Computed values

We ran hybrid DFT (HSE06) on Ba3NiO4 [R-3c] and found that its magnetic moment is 0.25 μB per atom. We ran DFT-LDA on tetragonal Au1 C1 Mn1 Sc2 [P4/mmm] (remark: not the ground state; doubtful) and found that its magnetic moment is 0.00 μB per atom. When Cr8InGa [P4/m] (+4.5% shear strain between [110] and [001]) is calculated with AM05, the magnetic moment is 0.00 μB per atom. We ran hybrid DFT (HSE06) on orthorhombic Ge1 La1 Mn1 [Pmmn] (up-up-down-down magnetic structure) and found that its magnetic moment is 0.14 μB per atom.